Q: What does r²SCAN give for a Zn atom (neighbours O at 1.93, 1.97, 2.00 and 2.13 Å; nearest metal Zn at 3.00 Å; 4.0 Å from the defect) at interstitial H (charge 0; as H on metal; nearest metals Zn at 1.7 Å, In at 2.1 Å, In at 3.0 Å, In at 3.1 Å and In at 3.2 Å) in amorphous indium zinc oxide with an atomic In:Zn ratio of 5:1 (remark: a learned potential made the glass; the structure isn't a minimum in HSE06; this form is never the stable one in HSE06)?
A: The atomic s spin population ρ$_s$ in the PAW sphere is -0.002 electrons, the spin-up minus spin-down p occupancy of the atom's PAW sphere is 0.004 electrons and the d component of the site-projected spin magnetisation (PAW sphere) is 0.018 electrons.

Task: estimate the r²SCAN result for an O atom (neighbours Ga at 1.88 Å (which has 3 O), In at 2.15 Å (6 O), In at 2.16 Å (5 O); 2.87 Å from the defect) at an O vacancy (charge +1; the missing O was bonded to 1 In and 2 Ga; nearest metals Ga at 1.8 Å, In at 2.0 Å, Ga at 2.2 Å, Zn at 3.4 Å and In at 3.6 Å) in non-crystalline In–Ga–Zn oxide with [In]:[Ga]:[Zn] = 2:1:1 (remark: a learned potential made the glass; this form is never the stable one in HSE06).
Answer: atomic s spin population ρ$_s$ in the PAW sphere 0.005 electrons and spin-up minus spin-down p occupancy of the atom's PAW sphere 0.038 electrons

Q: What does LAK on r²SCAN geometries give for an In atom (neighbours O at 2.05, 2.05, 2.14, 2.19 and 2.35 Å; nearest metal Zn at 2.84 Å; 4.97 Å from the defect) at an O vacancy holding one H (charge 0; as H on metal; the missing O was bonded to 1 In and 3 Zn; nearest metals In at 1.9 Å, Zn at 1.9 Å, In at 2.4 Å, In at 2.6 Å and Zn at 3.2 Å) in amorphous In-Zn oxide (In:Zn = 1:2) (remark: a learned potential made the glass; it may ionize in a larger cell; this form is never the stable one in HSE06)?
A: The atomic s spin population ρ$_s$ in the PAW sphere is 0.001 electrons, the spin-up minus spin-down p occupancy of the atom's PAW sphere is 0.001 electrons and the d component of the site-projected spin magnetisation (PAW sphere) is 0.000 electrons.

Task: estimate the HSE06 on r²SCAN geometries result for a Zn atom (neighbours O at 1.85, 1.86 and 1.98 Å; nearest metal Zn at 2.89 Å; 4.55 Å from the defect) at an O vacancy (charge +1; the missing O was bonded to 1 Ga and 2 Zn; nearest metals Zn at 1.7 Å, Ga at 1.9 Å, Zn at 2.5 Å, Zn at 3.4 Å and Zn at 3.4 Å) in amorphous gallium zinc oxide with an atomic Ga:Zn ratio of 1:2 (remark: a learned potential made the glass; this form is never the stable one in HSE06).
Answer: atomic s spin population ρ$_s$ in the PAW sphere 0.002 electrons, spin-up minus spin-down p occupancy of the atom's PAW sphere 0.002 electrons and d component of the site-projected spin magnetisation (PAW sphere) 0.001 electrons

Task: estimate the LAK on r²SCAN geometries result for an In atom (neighbours O at 2.06, 2.07, 2.12, 2.17, 2.34 and 2.55 Å; nearest metal Ga at 2.89 Å; 3.3 Å from the defect) at interstitial H (charge 0; as H on metal; nearest metals Zn at 1.8 Å, Zn at 2.3 Å, In at 3.2 Å, Ga at 3.2 Å and In at 3.3 Å) in amorphous InGaZnO4 (remark: a learned potential made the glass; the structure isn't a minimum in HSE06; this form is never the stable one in HSE06).
Answer: atomic s spin population ρ$_s$ in the PAW sphere -0.001 electrons, spin-up minus spin-down p occupancy of the atom's PAW sphere -0.001 electrons and d component of the site-projected spin magnetisation (PAW sphere) 0.000 electrons

Q: What does LAK on r²SCAN geometries give for an O atom (neighbours Zn at 1.92 Å (which has 3 O), Zn at 1.97 Å (4 O), Zn at 2.13 Å (4 O), Zn at 2.18 Å (5 O); 2.4 Å from the defect) at an O vacancy (charge +1; the missing O was bonded to 1 Ga and 2 Zn; nearest metals Ga at 1.8 Å, Zn at 1.8 Å, Zn at 1.8 Å, Zn at 3.1 Å and Zn at 3.4 Å) in amorphous gallium zinc oxide with an atomic Ga:Zn ratio of 1:5 (remark: a learned potential made the glass; this form is never the stable one in HSE06)?
A: The atomic s spin population ρ$_s$ in the PAW sphere is 0.006 electrons and the spin-up minus spin-down p occupancy of the atom's PAW sphere is 0.057 electrons.

Task: estimate the LAK on r²SCAN geometries result for an O atom (neighbours Ga at 1.83 Å (which has 3 O), In at 2.11 Å (6 O), In at 2.14 Å (4 O); 2.7 Å from the defect) at an O vacancy holding one H (charge 0; as H on metal; the missing O was bonded to 1 In, 1 Ga and 2 Zn; nearest metals In at 1.7 Å, In at 2.2 Å, In at 2.3 Å, Zn at 2.9 Å and Ga at 3.4 Å) in non-crystalline In–Ga–Zn oxide with [In]:[Ga]:[Zn] = 4:2:3 (remark: a learned potential made the glass; this form is never the stable one in HSE06).
Answer: atomic s spin population ρ$_s$ in the PAW sphere 0.004 electrons and spin-up minus spin-down p occupancy of the atom's PAW sphere 0.039 electrons

Q: What does HSE06 on r²SCAN geometries give for a Ga atom (neighbours O at 1.84, 1.87, 1.90, 2.00 and 2.10 Å; nearest metal Ga at 2.91 Å; 1.99 Å from the defect) at an O vacancy (charge +1; the missing O was bonded to 3 Ga; nearest metals Ga at 1.7 Å, Ga at 2.0 Å, Ga at 2.3 Å, Ga at 3.1 Å and Ga at 3.2 Å) in Ga$_2$O$_3$ (amorphous) (remark: a learned potential made the glass; this form is never the stable one in HSE06)?
A: The atomic s spin population ρ$_s$ in the PAW sphere is 0.004 electrons, the spin-up minus spin-down p occupancy of the atom's PAW sphere is 0.009 electrons and the d component of the site-projected spin magnetisation (PAW sphere) is 0.008 electrons.

Task: estimate the LAK on r²SCAN geometries result for an In atom (neighbours O at 2.08, 2.14, 2.15, 2.16, 2.19 and 2.54 Å; nearest metal In at 3.07 Å; 5.44 Å from the defect) at an O vacancy (charge +1; the missing O was bonded to 4 In; nearest metals In at 2.0 Å, In at 2.3 Å, In at 2.4 Å, In at 2.8 Å and Zn at 3.7 Å) in amorphous In-Zn oxide (In:Zn = 2:1) (remark: a learned potential made the glass; the structure isn't a minimum in HSE06; it may ionize in a larger cell; this form is never the stable one in HSE06).
Answer: atomic s spin population ρ$_s$ in the PAW sphere 0.002 electrons, spin-up minus spin-down p occupancy of the atom's PAW sphere 0.001 electrons and d component of the site-projected spin magnetisation (PAW sphere) 0.001 electrons

Task: estimate the LAK on r²SCAN geometries result for a Zn atom (neighbours O at 1.93, 2.01, 2.05 and 2.06 Å; H at 1.73 Å; nearest metal Zn at 2.97 Å; 1.73 Å from the defect) at interstitial H (charge 0; as H on metal; nearest metals Zn at 1.7 Å, Zn at 2.0 Å, Ga at 3.0 Å, Ga at 3.1 Å and Ga at 3.1 Å) in amorphous gallium zinc oxide with an atomic Ga:Zn ratio of 1:1 (remark: a learned potential made the glass; this form is never the stable one in HSE06).
Answer: atomic s spin population ρ$_s$ in the PAW sphere -0.001 electrons, spin-up minus spin-down p occupancy of the atom's PAW sphere 0.002 electrons and d component of the site-projected spin magnetisation (PAW sphere) 0.103 electrons

Task: estimate the r²SCAN result for a Ga atom (neighbours O at 1.78, 1.83, 1.86 and 1.90 Å; nearest metal Ga at 2.78 Å; 2.56 Å from the defect) at interstitial H (charge 0; as H on metal; nearest metals Zn at 1.7 Å, Zn at 2.0 Å, Ga at 2.6 Å, Ga at 3.3 Å and In at 3.3 Å) in amorphous In-Ga-Zn oxide (In:Ga:Zn = 1:1:2) (remark: a learned potential made the glass; the structure isn't a minimum in HSE06; this form is never the stable one in HSE06).
Answer: atomic s spin population ρ$_s$ in the PAW sphere -0.002 electrons, spin-up minus spin-down p occupancy of the atom's PAW sphere -0.004 electrons and d component of the site-projected spin magnetisation (PAW sphere) 0.000 electrons

Q: What does HSE06 on r²SCAN geometries give for an O atom (neighbours Zn at 1.82 Å (which has 3 O), Zn at 1.87 Å (3 O), Zn at 1.88 Å (4 O); 3.6 Å from the defect) at an O vacancy (charge +1; the missing O was bonded to 1 Ga and 3 Zn; nearest metals Zn at 1.7 Å, Zn at 1.9 Å, Zn at 2.2 Å, Zn at 2.9 Å and Ga at 2.9 Å) in amorphous In-Ga-Zn oxide (In:Ga:Zn = 1:3:6) (remark: a learned potential made the glass; this form is never the stable one in HSE06)?
A: The atomic s spin population ρ$_s$ in the PAW sphere is 0.003 electrons and the spin-up minus spin-down p occupancy of the atom's PAW sphere is 0.030 electrons.

Task: estimate the LAK on r²SCAN geometries result for an O atom (neighbours Ga at 1.84 Å (which has 4 O), In at 2.12 Å (5 O), In at 2.30 Å (5 O); 2.86 Å from the defect) at an O vacancy (charge +1; the missing O was bonded to 2 In, 1 Ga and 1 Zn; nearest metals In at 1.7 Å, Ga at 1.8 Å, Zn at 2.6 Å, In at 2.6 Å and Ga at 3.7 Å) in non-crystalline In–Ga–Zn oxide with [In]:[Ga]:[Zn] = 1:3:2 (remark: a learned potential made the glass; this form is never the stable one in HSE06).
Answer: atomic s spin population ρ$_s$ in the PAW sphere 0.004 electrons and spin-up minus spin-down p occupancy of the atom's PAW sphere 0.057 electrons

Task: estimate the HSE06 on r²SCAN geometries result for a Ga atom (neighbours O at 1.83, 1.85, 1.85 and 1.88 Å; nearest metal Ga at 3.08 Å; 5.22 Å from the defect) at an O vacancy (charge +1; the missing O was bonded to 3 In; nearest metals In at 2.0 Å, In at 2.1 Å, In at 2.5 Å, Ga at 3.4 Å and In at 3.4 Å) in amorphous indium gallium oxide with an atomic In:Ga ratio of 1:1 (remark: a learned potential made the glass; this form is never the stable one in HSE06).
Answer: atomic s spin population ρ$_s$ in the PAW sphere 0.001 electrons, spin-up minus spin-down p occupancy of the atom's PAW sphere 0.002 electrons and d component of the site-projected spin magnetisation (PAW sphere) 0.001 electrons

Task: estimate the r²SCAN result for an In atom (neighbours O at 2.09, 2.11, 2.13, 2.17, 2.40 and 2.55 Å; nearest metal Zn at 2.80 Å; 4.37 Å from the defect) at an O vacancy (charge +1; the missing O was bonded to 1 In, 1 Ga and 1 Zn; nearest metals In at 2.2 Å, Ga at 2.5 Å, Zn at 2.6 Å, Zn at 2.7 Å and In at 3.4 Å) in non-crystalline In–Ga–Zn oxide with [In]:[Ga]:[Zn] = 3:2:1 (remark: a learned potential made the glass; it may ionize in a larger cell; this form is never the stable one in HSE06).
Answer: atomic s spin population ρ$_s$ in the PAW sphere 0.009 electrons, spin-up minus spin-down p occupancy of the atom's PAW sphere 0.000 electrons and d component of the site-projected spin magnetisation (PAW sphere) 0.000 electrons

Q: What does r²SCAN give for a Zn atom (neighbours O at 1.90, 1.95, 2.02 and 2.41 Å; nearest metal Zn at 2.74 Å; 3.15 Å from the defect) at an O vacancy holding one H (charge 0; as H on metal; the missing O was bonded to 4 Zn; nearest metals Zn at 1.5 Å, Zn at 2.3 Å, Zn at 2.9 Å, Zn at 3.1 Å and Zn at 3.2 Å) in amorphous In-Ga-Zn oxide (In:Ga:Zn = 1:1:4) (remark: a learned potential made the glass; it may ionize in a larger cell; this form is never the stable one in HSE06)?
A: The atomic s spin population ρ$_s$ in the PAW sphere is 0.007 electrons, the spin-up minus spin-down p occupancy of the atom's PAW sphere is 0.006 electrons and the d component of the site-projected spin magnetisation (PAW sphere) is 0.013 electrons.